Computed values

Task: estimate the r2SCAN result for interstitial H in the coincidence interface of NiSi₂(111), terminated by Si, with TiN(111), terminated by N (most stable interstitial site, one solute atom per 0.88 nm², matched at 7:12 surface cells, rotated by 10.9°, TiN strained by -2.8% and -2.8%) (remark: not checked against measurements; an idealized interface, with no sites tried inside the TiN).
Answer: solute segregation energy from a bulk interstitial position in NiSi₂ (negative for binding) -1.77 eV

Q: What does r2SCAN give for interstitial C at the coincidence interface of Si-terminated NiSi2(111) with O-terminated α-quartz SiO2(0001) (one solute atom per 0.88 nm², matched at 7:4 surface cells, rotated by 19.1°, SiO2 strained by 2.4% and 2.4%) (remark: not checked against measurements; an idealized interface, with no sites tried inside the SiO2; the partner has distorted)?
A: The E_seg,min (bulk interstitial reference in NiSi₂, negative = bound) is -2.25 eV.